## RuAl [Pm-3m], H-O pair (interstitial H and interstitial O), CsCl type structure, 108-site supercell, 3.76 Å apart, sharing no host neighbours, H beside 2 Ru and 2 Al, O beside 2 Al and 2 Ru
r2SCAN results
relaxation volume difference ΔΩ_rel (pair minus sum of isolated defects): 0.0 Å³
largest shift in position of any host atom: 0.32 angstrom
QTAIM atomic charge q(H): -0.53 e
closest H-Ru contact: 1.65 angstrom
QTAIM atomic charge q(O): -1.42 e
closest O-Al contact: 1.81 angstrom

## Al [Fm-3m], Mn-Ti pair (Mn on Al's site and Ti on Al's site), 108-site supercell, 4.91 Å apart, on lattice sites 4.88 Å apart, sharing 2 host neighbours, antiparallel moments
r2SCAN results
relaxation volume difference ΔΩ_rel (pair minus sum of isolated defects): 0.2 Å³
largest shift in position of any host atom: 0.05 angstrom
QTAIM atomic charge q(Mn): -0.38 e
closest Mn-Al contact: 2.76 angstrom
offset Δr(Mn) from the lattice site: 0.02 angstrom
QTAIM atomic charge q(Ti): 0.91 e

## Ru [P63/mmc], defect pair formed by two off-centre F-on-Ru substitutionals, 96-site cell, d = 2.22 Å (sites 2.65 Å apart), no host neighbours in common, CN(F–Ru) = 2 for each F
r2SCAN results
relaxation volume difference ΔΩ_rel (pair minus sum of isolated defects): -0.6 Å³
largest shift in position of any host atom: 0.07 angstrom
QTAIM atomic charge q(F): -0.66 e
shortest F-Ru interatomic distance, lower of 2 distinct values: 2.06 angstrom
distance from fluorine to the closest ruthenium atom (greater of 2 distinct values): 2.08 angstrom
distance of fluorine from its nominal lattice position (lowest of 2 distinct values): 0.77 angstrom

## Mo [Im-3m], Mg-N pair (Mg on Mo's site and interstitial N), 108-site supercell, 1.91 Å apart, sharing 4 host neighbours, N beside 5 Mo
r2SCAN results
relaxation volume difference ΔΩ_rel (pair minus sum of isolated defects): -2.4 Å³
largest shift in position of any host atom: 0.32 angstrom
QTAIM atomic charge q(Mg): 1.52 e
closest Mg-Mo contact: 2.64 angstrom
offset Δr(Mg) from the lattice site: 0.36 angstrom
QTAIM atomic charge q(N): -1.58 e

## Cu [Fm-3m], substitutional Mg-P pair (both on Cu sites), supercell of 108 sites, pair distance 4.40 Å, ideal sites 4.37 Å apart, 2 shared host neighbours
r2SCAN results
relaxation volume difference ΔΩ_rel (pair minus sum of isolated defects): 0.4 Å³
largest shift in position of any host atom: 0.06 angstrom
QTAIM atomic charge q(Mg): 1.53 e
closest Mg-Cu contact: 2.57 angstrom
offset Δr(Mg) from the lattice site: 0.01 angstrom
QTAIM atomic charge q(P): -0.57 e